Calculated properties

LuNbGe4 (Amm2) was studied in DFT (r2SCAN), where its softest optical mode frequency at q = 0 (negative if unstable) equals 85.45 cm^-1. TiHf₂O₆ (P3̄1m) was studied in DFT-PBEsol, where its theoretical min. direct gap equals 2.298 eV.